Simulation summary

compound, symmetry, case, theory, remark, result
β-ZrF₄(1̄11) slab, -, "reaction Zr* + 4 F* + 2 Si(CH3)3(OCH3)(g) → Zr vacancy + ZrF2(OCH3)2(g) + 2 SiF(CH3)3(g) at a top Zr atom (originally bonded to 6 F), 1.80 nm² surface cell", ωB97M-V//r2SCAN+rVV10, r2SCAN+rVV10 missed its lab check on which materials etch, overall reaction energy per atom removed 2.50 eV
conversion of the ring species cyclo[CCH(O)CHCHCHCH₂]* to cyclo[CCH(O)CHCHCHCH]* with release of H* onto Rh(211), -, -, RPBE//rev-vdW-DF2, not checked against measurements, reaction energy (each species adsorbed separately) -0.24 eV
YSi (yttrium silicide), "Cmcm, #63", Y_Si–V_Si defect complex, RPBE, the same calculation in r2SCAN missed its lab check on diffusion in compounds, effective formation energy (stoichiometric crystal at 300 °C) 4.91 eV
"reaction Si(OH)₃-SiH₃ + HF₂⁻ (Si-Si cleavage, aqueous, Si cluster model)", -, "3 extra explicit H2O, [etchant] = 1 M, associative pathway", PBE0-D3(BJ)/SMD//B3LYP-D4, this method missed its lab check, "Gibbs energy barrier at 25 °C (largest rise from the reactants or any minimum reached first) 51.3 kJ/mol; log10 of the Eyring rate per bond in s⁻¹ (25 °C, 1 mol/L of etchant) 3.8"